Computed values

a-Al₂O₃ with an OH site density of 7.2 sites/nm², reaction SiMe2(C2H4CF3)(NMe2) → SiMe2(C2H4CF3)* + NMe2* (SiMe2(C2H4CF3)(NMe2) = (dimethylamino)dimethyl(3,3,3-trifluoropropyl)silane), cell footprint 1.11 nm², gas pressure set to 10 Pa by transition-state theory on HSE06-D3(BJ)//r2SCAN+rVV10 (remark: r2SCAN+rVV10 missed its lab check on sticking probabilities; crowded by its periodic images; one patch of a glass that a learned potential made; other bonds change too; the slab has a lower form; with estimated vibrations) → decadic logarithm of the rate coefficient in s⁻¹ for reaction out of the adsorbed state at 250 °C -2.8